At the PBEsol on HSE06 geometries level, N on O's site next to Zn on Sn's site in rutile SnO2 [P42/mnm] (charge 0, spin 1/2, about C1 symmetry) shows a sum of N atomic spin populations of 0.61 electrons, a sum of O atomic spin populations of 0.35 electrons, a sum of Sn atomic spin populations of 0.01 electrons and a sum of Zn atomic spin populations of 0.03 electrons.